Na2Zn3Te4 (space group P-43m) was studied in PET-OMAD-S (machine-learned potential), where its lowest Γ-point phonon frequency excluding acoustic modes (imaginary reported as negative) equals 52.12 cm⁻¹.
Within PET-OMat-S (machine-learned potential), Hf3NbO8 (space group Amm2) is found to have a lowest Γ-point phonon frequency excluding acoustic modes (imaginary reported as negative) of 83.04 cm⁻¹.
TiWO5 (space group I4mm) was studied in CHGNet 0.3.0 (machine-learned potential), where its lowest Γ-point phonon frequency excluding acoustic modes (imaginary reported as negative) equals -80.06 cm⁻¹.
WPBi (space group Pmn2_1) was studied in PET-OMAD-S (machine-learned potential), where its lowest Γ-point phonon frequency excluding acoustic modes (imaginary reported as negative) equals 47.30 cm⁻¹.
Within SevenNet-l3i5 (machine-learned potential), VMoCo2Si2 (space group P-4m2) is found to have a lowest Γ-point phonon frequency excluding acoustic modes (imaginary reported as negative) of 136.3 cm⁻¹.
SiGe (space group P3m1) was studied in GFN1-xTB (tight binding), where its lowest Γ-point phonon frequency excluding acoustic modes (imaginary reported as negative) equals 50.19 cm⁻¹.
CuAu-I ordered InGaAs2 (space group P-4m2) (at 3 GPa) was studied in DFT-PBEsol, where its lowest Γ-point phonon frequency excluding acoustic modes (imaginary reported as negative) equals 49.16 cm⁻¹.
CdZnAsBr (space group R3m) was studied in PET-MAD-S 1.6+D3(BJ) (machine-learned potential), where its lowest Γ-point phonon frequency excluding acoustic modes (imaginary reported as negative) equals 34.81 cm⁻¹.
Within CHGNet 0.3.0+D3(BJ) (machine-learned potential), MgAgAs-type ScAuSn (+3% uniaxial deformation along [001]) is found to have a lowest Γ-point phonon frequency excluding acoustic modes (imaginary reported as negative) of 99.71 cm⁻¹.
Within PW91, KHfPBr2 (space group P-6m2) is found to have a lowest Γ-point phonon frequency excluding acoustic modes (imaginary reported as negative) of 54.00 cm⁻¹.
Within PET-OMAD-S (machine-learned potential), Sc4YN5 (space group I4/mmm) is found to have a lowest Γ-point phonon frequency excluding acoustic modes (imaginary reported as negative) of 135.2 cm⁻¹.
Within PET-MAD-S 1.6+D3(BJ) (machine-learned potential), HgZnSeTe (space group R3m) is found to have a lowest Γ-point phonon frequency excluding acoustic modes (imaginary reported as negative) of 28.36 cm⁻¹.